copper [No. 225], randomly distributed substitutional Ge on Cu sites, 2.9 for every 100 atomic sites of the perfect crystal / DFT (PBEsol) / minimum interatomic distance r_min for Ge-Ge pairs: 2.78 Å / minimum interatomic distance r_min for Ge-Cu pairs: 2.46 Å / minimum interatomic distance r_min for Cu-Cu pairs: 2.46 Å